First-principles data

Crystal, Space group, Method, ion-clamped dielectric constant (r²SCAN)
cesium tellurate (Cs2TeO4), Pnma, r²SCAN, 2.74
cobalt arsenic sulfide (CoAsS), P2_13, r²SCAN, 18.81
Sr2Bi2Te5, P-3m1, r²SCAN, 11.02
half-Heusler ZrPdSn, -, r²SCAN, 18.29
Al8BiAs7, F-43m, r²SCAN, 8.85
Ca3UN4, I4/mmm, r²SCAN, 6.83
K3SmO3, Imma, r²SCAN, 3.03
Al2Ge4O11, P-1, r²SCAN, 2.78